Calculated properties

trigonal TaVSiC3 [P3m1, #156], +0.5% uniaxial strain along [1-100] / v2-sregTM / density of electronic states g(E) within roughly 0.2 eV on either side of the Fermi level 0.464 states/eV per atom
rhombohedral VAuS2 [R-3m, #166], at 5 GPa / PBEsol / density of electronic states g(E) within roughly 0.2 eV on either side of the Fermi level 0.413 states/eV per atom / average Fermi velocity 3.896 10⁵ m/s
orthorhombic Mn2CrMgB4 [Pmmm, #47] / rev-vdW-DF2 / density of electronic states g(E) within roughly 0.2 eV on either side of the Fermi level 0.448 states/eV per atom
monoclinic GaPt2Si [P2_1/m, #11] / PBEsol / density of electronic states g(E) within roughly 0.2 eV on either side of the Fermi level 0.225 states/eV per atom
trigonal CuNiRh4 [P3m1, #156] / r2SCAN / density of electronic states g(E) within roughly 0.2 eV on either side of the Fermi level 1.071 states/eV per atom / DOS spin polarization near EF -18.03 % / largest single-site spin moment (m_max) 1.015 μB
tetragonal GaPt6Sc [P4/mmm, #123] / HSE06 / density of electronic states g(E) within roughly 0.2 eV on either side of the Fermi level 0.496 states/eV per atom / shear modulus (VRH average) 81.55 GPa / Young's modulus (Voigt–Reuss–Hill average) 218.6 GPa / elastic constant C11 311.9 GPa / elastic constant C12 183.9 GPa / elastic constant C13 186.9 GPa
Nb2Cr3Fe [R-3m] / r2SCAN / density of electronic states g(E) within roughly 0.2 eV on either side of the Fermi level 0.727 states/eV per atom / DOS spin polarization near EF 25.05 % / largest single-site spin moment (m_max) 2.441 μB
cubic manganese aluminum (MnAl) [Pm-3m, #221] / PBEsol / density of electronic states g(E) within roughly 0.2 eV on either side of the Fermi level 1.065 states/eV per atom / average Fermi velocity 2.594 10⁵ m/s / DOS spin polarization near EF -83.56 % / largest single-site spin moment (m_max) 1.835 μB [experiment: MnAl (τ, P4/mmm): ordered moment = 1.94 μB (for Mn)]